Within r2SCAN with spin-orbit coupling, self-consistent, YFeOs (P4122) is found to have a K (self-consistent r2SCAN+SOC) of -1.98 MJ/m³ and a magnetocrystalline anisotropy energy per magnetic site in r2SCAN with self-consistent spin-orbit coupling of -0.643 meV.
Within r2SCAN with spin-orbit coupling, self-consistent, rhombohedral TaFe3 (R-3m) is found to have a K (self-consistent r2SCAN+SOC) of 4.01 MJ/m³ and a magnetocrystalline anisotropy energy per magnetic site in r2SCAN with self-consistent spin-orbit coupling of 0.436 meV.